Computed values

[r²SCAN+rVV10] TiO2 (100) (P42/mnm) covered by tetragonal Ba2ZrO4 (001): work of separation = 0.429 J/m2, shortest interatomic distance across the interface = 2.96 angstrom, interfacial dipole energy = -1.45 eV